DFT results

| Crystal | Symmetry | Functional | Result |
|---|---|---|---|
| tetragonal MgPd3Sr2Zn4 | P-4m2, no. 115 | r2SCAN meta-GGA | interband imaginary permittivity ε″ at 0.5 eV 81; interband imaginary permittivity ε″ at 0.75 eV 54; interband imaginary permittivity ε″ at 1 eV 36; interband imaginary permittivity ε″ at 1.25 eV 22; interband imaginary permittivity ε″ at 1.5 eV 19; interband imaginary permittivity ε″ at 2 eV 10 |
| orthorhombic ClO2Rb | Cmcm, no. 63 | r2SCAN meta-GGA | Rb 4p electron count per atom (filled states) 6.0; occupied Rb 4p band centre relative to the VBM -10.37 eV; Cl 3p electron count per atom (filled states) 3.5; occupied Cl 3p band centre relative to the VBM -6.16 eV; O 2p electron count per atom (filled states) 4.7; occupied O 2p band centre relative to the VBM -3.79 eV |
| ThH2I2 | R-3m | r²SCAN+rVV10 | Th 6d electron count per atom (filled states) 2.4; Th 5f electron count per atom (filled states) 0.7; occupied Th 5f band centre relative to the VBM -1.26 eV; H 1s electron count per atom (filled states) 1.1; occupied H 1s band centre relative to the VBM -2.95 eV; I 5p electron count per atom (filled states) 5.1 |
| trigonal P2Pt3S8 | P-3m1, no. 164 | r²SCAN+rVV10 | cell volume per atom 23.6 Å3/atom |
| hexagonal La4OSe6V | P6_3mc, no. 186 | r2SCAN meta-GGA | electron DOS mass mde 5.7 m_0; effective DOS Nc (T = 300 K) 3.4e+20 cm⁻³; energy distance to the next-lowest conduction band with the same spin orientation 0.00 eV; effective mass of holes 3.2 m_0; hole DOS mass mdh 5.3 m_0; Nv at 300 K 3e+20 cm⁻³ |
| orthorhombic Cs3S2TaTe2 | Fmm2, no. 42 | HSE06 hybrid DFT | calculated band gap 2.72 eV |
| monoclinic Ba2Li2N4U | C2/m, no. 12 | r2SCAN meta-GGA | formation energy relative to the convex hull 32 meV per atom; cohesive energy of the solid 4.57 eV atom⁻¹; ρ_calc 7.28 g/cm3; ΔEf with SOC -1.054 eV atom⁻¹ |
| Sr4Au5Zn2 | P2/m | r2SCAN meta-GGA | wavelength of the dip in R(λ) 480 nm; reflectivity at the dip wavelength 48 % |